the gas-phase abstraction Co(N,N,N',N'-tetramethylethylenediamine)Cl₂ + OH → Co(CH₃N(CH₂)CH₂CH₂N(CH₃)CH₃)Cl₂ + H₂O (tmeda: tetramethylethylenediamine) was studied in ωB97X-D3(BJ) (remark: spin-contaminated), where its S(products) − S(reactants) at 298 K and 1 bar equals -1.2 J/(mol K) and its zero-point energy correction to the reaction enthalpy equals 1.3 kJ/mol.
Within hybrid DFT (HSE06), a C_Si-Coᵢ pair in Si (in its lowest form at each charge) (remark: the pair may not be bound) is found to have a lowest diagonal component of the elastic dipole tensor in its principal axes, for charge state +1 and a Fermi level at the valence band edge (positive if it swells the crystal) of -12.2 eV, a median eigenvalue of Pij for q = +1 and EF = Ev (positive = lattice expansion) of -12.0 eV and a P_max(q = +1, EF = E_VBM), largest eigenvalue of the elastic dipole tensor (positive = expansion) of -11.4 eV.
Within r2SCAN molecular dynamics, one impact of a neutral 25 eV Ar atom on β-Si₃N₄(0001) terminated by 6.0 NH₂ and 6.0 NH per nm², dosed with 5.3 HCl per nm² (incident along the normal, aimed at a point 0.1 Å from the highest Si atom, on a line that passes 1.22 Å from H 4.1 Å above the top and 0.33 Å from H 3.1 Å above the top, slab at 0 K, depths below the host's highest atom, negative above it) (remark: the total energy wasn't well conserved; one trajectory, not a mean) is found to have a slab kinetic energy at 1.2 fs of 0.00 eV, a slab kinetic energy at 7.1 fs of 0.00 eV, a slab kinetic energy at 13 fs of 0.02 eV, a slab kinetic energy at 19 fs of 0.65 eV, a slab kinetic energy at 24 fs of 3.67 eV and a slab kinetic energy at 26.5 fs of 6.39 eV.
interstitial La in amorphous Nb₂O₅ (Fermi level at mid-gap) was studied in HSE06 on r2SCAN geometries (remark: not checked against measurements; a learned potential made the glass), where its charge state with the lowest formation energy equals 3 e.
Fluorine trapped by the tantalum vacancy in hexagonal Ta₅N₆ (P6₃/mcm) (the lowest of the inequivalent Ta sites, F next to 2 Ta and 4 N, including the vacancy's formation, F taken from F2 gas, removed Ta referred to the pure element) was studied in DFT (r2SCAN) (remark: not checked against measurements; the real crystal is probably full of vacancies, unlike this ideal one; a site further from the vacancy may bind it more), where its solution energy E_sol excluding zero-point energy equals -0.57 eV and its solution energy E_sol including zero-point energy equals -0.52 eV.
Within LAK ΔSCF on r2SCAN geometries, an O atom (bonded to 2 Hf at 2.08 Å and 2 Mo at 2.27 to 2.41 Å; 2.4 Å from the defect's centre; 1.9 Å into the monoclinic HfO2(010) from the electrode's outer plane) at an O vacancy (4.3 Å into the monoclinic HfO2(010) from the electrode's outer plane) in a stack of monoclinic HfO₂(010) sandwiched between Mo(110) electrodes with 5.6 additional O atoms/nm² (remark: atoms' shifts narrowly missed their lab check; one small model of the interface; a lower structure may be missing; the shift's zero is unsure by a few tenths of an eV) is found to have a binding-energy shift of the O 1s photoelectron line from its mean position in defect-free m-HfO₂(010) at 3–5.5 Å from the metal of -0.31 eV.
Within PW6B95-D3(BJ)//ωB97X-D3(BJ), the reactant complex of the gas-phase protolysis Al(CH3CH(CH3)O)(CH3)2 + PH3 → Al(CH3)2(PH2) + CH3CH(CH3)OH (singlet) (remark: not checked against measurements) is found to have a relative enthalpy ΔH at 298 K (isolated reactants taken as zero) of -37.0 kJ/mol.
The band of the Hf-C stretch of CH3 bonded to Hf (mixed with the torsion of OH bonded to Si; one mode per cell) at the reacting site after the step O-H* + HfCp2Me2 → O-Hf(C5H5)2Me* + CH4 on α-cristobalite SiO₂(101) surface with 4.9 single silanol groups per nm² (1.6 nm² cell) was studied in r2SCAN+rVV10 (remark: not checked against measurements; the product may have lower forms), where its IIR per cell (E ⊥ surface) equals 0.2 km/mol.